Q: What does DFT-PBEsol give for a (100) slab of purple plague (Al2Au) (Fm-3m)?
A: The surface energy per unit area is 1.58 J/m^2.

Task: estimate the DFT (r2SCAN) result for a (10-14) slab of PbBO3 (R-3).
Answer: surface energy per unit area 0.55 J/m^2